First-principles data

[GLLB-SC] monoclinic ordered MgTe0.25Se0.75 (space group Cm, #8): electron band mass = 0.25 m0
[GLLB-SC] B1 CaO, +1.6% uniaxial strain along [111]: electron band mass = 0.63 m0 [observed: unstrained CaO (phase not stated): electron mass = 0.68 m_e (700 to 800 K, polaron, Hall mobility)]